DFT results

- monoclinic zirconia in P21/c, no. 14, Ga–N defect pair (Ga_{Zr}–N_{O}), charge -1, spin 1/2, on the O site with 3 Zr at a mean 2.09 Å, about C1 symmetry, nucleus: O with 1 Ga at 1.93 Å and 2 Zr at 2.01 to 2.13 Å, 2.82 Å from the atom with the most spin: DD-PBE0 on HSE06 geometries (remark: this charge is never the stable one) isotropic ¹⁷O hyperfine constant A_iso -4.00 MHz, ¹⁷O anisotropic hfi parameter (A∥ − a)/2 -2.15 MHz, eQV_zz/h at the ¹⁷O nucleus -1.96 MHz, site spin magnetisation (Voronoi-cell integration) 0.011 electrons
- cubic Y2O3 in Ia-3, Hf on Y's site next to interstitial H, charge -1, spin 1/2, on the Y site with 6 O at a mean 2.28 Å, about C1 symmetry, nucleus: O with 4 Y at 2.21 to 2.30 Å, 2.25 Å from the atom with the most spin: DD-PBE0 on HSE06 geometries isotropic ¹⁷O hyperfine constant A_iso -15.0 MHz, ¹⁷O anisotropic hfi parameter (A∥ − a)/2 -3.49 MHz, site spin magnetisation (Voronoi-cell integration) 0.065 electrons
- beta-Ga2O3 in C2/m, Fe on Ga's site next to Ge on Ga's site, charge +1, spin 5/2, on the Ga site with 4 O at a mean 1.84 Å and the Ga site with 6 O at a mean 2.00 Å, about C1 symmetry, nucleus: O with 2 Ga at 1.84 Å and 1 Fe at 1.96 Å, 1.96 Å from the atom with the most spin: PBEsol on HSE06 geometries isotropic ¹⁷O hyperfine constant A_iso -16.7 MHz, ¹⁷O anisotropic hfi parameter (A∥ − a)/2 -1.55 MHz, eQV_zz/h at the ¹⁷O nucleus 5.42 MHz, site spin magnetisation (Voronoi-cell integration) 0.144 electrons
- α-quartz germanium dioxide in P3121, no. 152, vacancy–H defect pair (Va_{Ge}–H_{i}), charge 0, spin 1/2, about C1 symmetry, nucleus: O with 1 O at 1.45 Å and 1 Ge at 1.81 Å, part of the defect, 2.93 Å from the atom with the most spin: HSE06 isotropic ¹⁷O hyperfine constant A_iso -0.29 MHz, ¹⁷O anisotropic hfi parameter (A∥ − a)/2 -0.55 MHz, eQV_zz/h at the ¹⁷O nucleus -18.2 MHz, quadrupole asymmetry parameter 0.60, site spin magnetisation (Voronoi-cell integration) 0.001 electrons
- periclase (magnesium oxide), Ga atom occupying a Mg lattice site (Ga_{Mg}), charge 0, spin 1/2, about Oh symmetry, nucleus: O with 6 Mg at 2.10 to 2.11 Å, 4.71 Å from the atom with the most spin, mean of 24 alike: HSE06 (remark: this charge is never the stable one) isotropic ¹⁷O hyperfine constant A_iso -5.25 MHz, ¹⁷O anisotropic hfi parameter (A∥ − a)/2 -0.21 MHz, eQV_zz/h at the ¹⁷O nucleus 0.12 MHz, site spin magnetisation (Voronoi-cell integration) 0.002 electrons, s contribution to the site's PAW-sphere spin magnetisation 0.001 electrons, p contribution to the site's PAW-sphere spin magnetisation 0.001 electrons
- theta-alumina, Ga–Hf defect pair (Ga_{Al}–Hf_{Al}), charge 0, spin 1/2, on the Al site with 4 O at a mean 1.77 Å and the Al site with 6 O at a mean 1.93 Å, about C1 symmetry, nucleus: O with 2 Al at 1.76 to 1.80 Å and 1 Ga at 1.87 Å, 3.24 Å from the atom with the most spin: DD-PBE0 on HSE06 geometries (remark: this charge is never the stable one) isotropic ¹⁷O hyperfine constant A_iso -145 MHz, ¹⁷O anisotropic hfi parameter (A∥ − a)/2 -16.0 MHz, eQV_zz/h at the ¹⁷O nucleus 4.29 MHz, site spin magnetisation (Voronoi-cell integration) 0.113 electrons
- monoclinic hafnium oxide, Mg–Sn defect pair (Mg_{Hf}–Sn_{Hf}), charge -1, spin 1/2, about C1 symmetry, nucleus: O with 2 Hf at 1.98 to 2.01 Å and 1 Mg at 2.13 Å, 2.73 Å from the atom with the most spin: PBEsol on HSE06 geometries (remark: this charge is never the stable one) isotropic ¹⁷O hyperfine constant A_iso -4.68 MHz, ¹⁷O anisotropic hfi parameter (A∥ − a)/2 -12.2 MHz, eQV_zz/h at the ¹⁷O nucleus 1.53 MHz, site spin magnetisation (Voronoi-cell integration) 0.078 electrons
- wurtzite zinc oxide in P63mc, no. 186, Cr atom occupying a Zn lattice site (Cr_{Zn}), charge +1, spin 3/2, about Cs symmetry, nucleus: O with 1 Cr at 1.89 Å and 3 Zn at 2.04 Å, 1.89 Å from the atom with the most spin: r2SCAN on HSE06 geometries (remark: in a test radical the isotropic part was over 25% off the all-electron value) isotropic ¹⁷O hyperfine constant A_iso -0.78 MHz, ¹⁷O anisotropic hfi parameter (A∥ − a)/2 2.79 MHz
- low quartz (silica), Sn–Li defect pair (Sn_{Si}–Li_{i}), charge 0, spin 1/2, about C1 symmetry, nucleus: O with 1 Si at 1.60 Å, 1 Li at 1.83 Å and 1 Sn at 2.11 Å, 2.11 Å from the atom with the most spin: PBEsol on HSE06 geometries isotropic ¹⁷O hyperfine constant A_iso -119 MHz, ¹⁷O anisotropic hfi parameter (A∥ − a)/2 -25.5 MHz, site spin magnetisation (Voronoi-cell integration) 0.167 electrons
- hafnium silicate in I41/amd, no. 141, La–H defect pair (La_{Hf}–H_{i}), charge -1, spin 1/2, about C1 symmetry, nucleus: O with 1 Si at 1.63 Å, 1 Hf at 2.11 Å and 1 La at 2.50 Å, 1.91 Å from the atom with the most spin: PBEsol on HSE06 geometries (remark: this charge is never the stable one) isotropic ¹⁷O hyperfine constant A_iso -49.1 MHz, ¹⁷O anisotropic hfi parameter (A∥ − a)/2 -26.1 MHz, eQV_zz/h at the ¹⁷O nucleus -3.13 MHz, site spin magnetisation (Voronoi-cell integration) 0.155 electrons
- HZO in Pc, no. 7, Si–W defect pair (Si_{Hf}–W_{Hf}), polar orthorhombic phase, Hf and Zr in alternate (001) planes, charge +1, spin 1/2, about C1 symmetry, nucleus: O with 1 W at 1.97 Å, 1 Hf at 2.18 Å and 1 Zr at 2.22 Å, 1.97 Å from the atom with the most spin: DD-PBE0 on HSE06 geometries isotropic ¹⁷O hyperfine constant A_iso 0.45 MHz, ¹⁷O anisotropic hfi parameter (A∥ − a)/2 -8.16 MHz, eQV_zz/h at the ¹⁷O nucleus 3.25 MHz, site spin magnetisation (Voronoi-cell integration) 0.058 electrons
- rutile (titanium dioxide), Ga–Ga defect pair (Ga_{Ti}–Ga_{Ti}), charge -1, spin 1/2, about C2 symmetry, nucleus: O with 2 Ga at 2.04 Å and 1 Ti at 2.16 Å, with the most spin: HSE06 (remark: this charge is never the stable one) isotropic ¹⁷O hyperfine constant A_iso -53.9 MHz, ¹⁷O anisotropic hfi parameter (A∥ − a)/2 -133 MHz, eQV_zz/h at the ¹⁷O nucleus -13.9 MHz, quadrupole asymmetry parameter 0.03, site spin magnetisation (Voronoi-cell integration) 0.902 electrons, s contribution to the site's PAW-sphere spin magnetisation 0.013 electrons